{"compound": "a-SiO2 with a surface OH coverage of 4.1 per nm²", "system": "bis(ethylcyclopentadienyl)ruthenium adsorbed on a full inhibitor layer of trimethoxy(propyl)silane (bound by Si(nPr)(OMe)3 + H* → SiC5H13O2* + CH4O; 2.8 per nm²), less one molecule per cell,, 1.45 nm² of surface per supercell", "method": "ωB97M-V//r²SCAN+rVV10", "remark": "not checked against measurements; one patch of a glass that a learned potential made; the slab has a lower form", "molecular adsorption energy (negative if bound) [eV]": -0.93}